Q: What does r2SCAN+rVV10 give for Ag2TeSe3 in Cc?
A: The N(E_F) including spin-orbit coupling is 0.07 per eV per atom.

Q: What does r2SCAN give for WMnPd6 in P4/mmm?
A: The N(E_F) including spin-orbit coupling is 0.32 per eV per atom.

Task: estimate the r2SCAN result for La3Mg2Au2Si4 in Immm.
Answer: N(E_F) including spin-orbit coupling 0.41 per eV per atom

Q: What does r2SCAN give for ZrTaMn2 in P4/mmm?
A: The N(E_F) including spin-orbit coupling is 0.56 per eV per atom and the E_coh (SOC) is 4.87 eV/atom.

Task: estimate the r2SCAN+rVV10 result for GaSnPo in R-3m.
Answer: N(E_F) including spin-orbit coupling 0.04 per eV per atom

Q: What does r2SCAN give for Sr2IrPdN in P4/mmm?
A: The N(E_F) including spin-orbit coupling is 0.31 per eV per atom.

Task: estimate the r2SCAN result for Ag2Au6In in C2/m.
Answer: N(E_F) including spin-orbit coupling 0.28 per eV per atom

Q: What does r2SCAN give for Li3PaPu2Se6 in C2/m?
A: The N(E_F) including spin-orbit coupling is 0.68 per eV per atom.

Q: What does r2SCAN give for CeThPt6 in P4/mmm?
A: The N(E_F) including spin-orbit coupling is 0.63 per eV per atom.

Q: What does r2SCAN+rVV10 give for Sn8Sb4Te3 in C2/m?
A: The N(E_F) including spin-orbit coupling is 0.46 per eV per atom.

Task: estimate the r2SCAN result for Ti9Ta4Al11 in Cmmm.
Answer: N(E_F) including spin-orbit coupling 0.53 per eV per atom and E_coh (SOC) 4.98 eV/atom

Task: estimate the r2SCAN result for LiBiInO4 in Imma.
Answer: N(E_F) including spin-orbit coupling 0.27 per eV per atom

Q: What does r2SCAN give for LaAu2GaAl4 in P4/nmm?
A: The N(E_F) including spin-orbit coupling is 0.24 per eV per atom.

Q: What does r2SCAN give for YAu2Al in R-3m?
A: The N(E_F) including spin-orbit coupling is 0.44 per eV per atom.

Task: estimate the r2SCAN result for Ni2Pt in I41/amd.
Answer: N(E_F) including spin-orbit coupling 1.22 per eV per atom and E_coh (SOC) 4.85 eV/atom

Task: estimate the r2SCAN result for Sc2Pd3Au3 in R32.
Answer: N(E_F) including spin-orbit coupling 0.49 per eV per atom

Task: estimate the r2SCAN result for HfMnSb in Pnma.
Answer: N(E_F) including spin-orbit coupling 0.64 per eV per atom

Task: estimate the r2SCAN result for PtAg6Au12 in R-3.
Answer: N(E_F) including spin-orbit coupling 0.30 per eV per atom

Task: estimate the r2SCAN result for Ba5In5Sn in P-6m2.
Answer: N(E_F) including spin-orbit coupling 0.34 per eV per atom

Q: What does r2SCAN give for Sc2HfRh5B2 in P4/mbm?
A: The N(E_F) including spin-orbit coupling is 0.19 per eV per atom and the E_coh (SOC) is 6.21 eV/atom.

Task: estimate the r2SCAN result for Ag3Au4Ga2 in C2/m.
Answer: N(E_F) including spin-orbit coupling 0.26 per eV per atom

Q: What does r2SCAN give for YMgIr4 in F-43m?
A: The N(E_F) including spin-orbit coupling is 0.99 per eV per atom and the E_coh (SOC) is 5.82 eV/atom.

Q: What does r2SCAN give for HfFeAl2 in Pnma?
A: The N(E_F) including spin-orbit coupling is 0.42 per eV per atom and the E_coh (SOC) is 4.76 eV/atom.

Task: estimate the r2SCAN result for Mg6PtZn5 in P2/m.
Answer: N(E_F) including spin-orbit coupling 0.27 per eV per atom and E_coh (SOC) 2.13 eV/atom

Task: estimate the r2SCAN result for BaBiO3 (barium bismuthate) in Imma.
Answer: N(E_F) including spin-orbit coupling 0.18 per eV per atom

Q: What does r2SCAN give for Au12In3Ga in P4/mmm?
A: The N(E_F) including spin-orbit coupling is 0.34 per eV per atom.

Q: What does r2SCAN+rVV10 give for AsTe in P-1?
A: The N(E_F) including spin-orbit coupling is 0.012 per eV per atom.

Q: What does r2SCAN give for Ba8Au3In2 in Cmmm?
A: The N(E_F) including spin-orbit coupling is 0.86 per eV per atom.

Q: What does r2SCAN+U give for Ba2FeHfO6 in Fm-3m?
A: The N(E_F) including spin-orbit coupling is 0.14 per eV per atom.

Q: What does r2SCAN give for HfTiMn in Imma?
A: The N(E_F) including spin-orbit coupling is 1.00 per eV per atom and the E_coh (SOC) is 4.71 eV/atom.

Task: estimate the r2SCAN result for Ta3Cr8Si8 in Pnma.
Answer: N(E_F) including spin-orbit coupling 0.54 per eV per atom and E_coh (SOC) 4.96 eV/atom

Task: estimate the r2SCAN result for NiAuGa in C2/m.
Answer: N(E_F) including spin-orbit coupling 0.33 per eV per atom